Simulation summary

Compound  Symmetry  Theory  Remark  Hole mass (harmonic mean over directions) [m_e]
TaSbO5  C2/m  DFT (PBE)  doubtful  2.309
trigonal SnSi5  P3m1  rSCAN  doubtful: the gap is so narrow that the bands may be inverted  0.193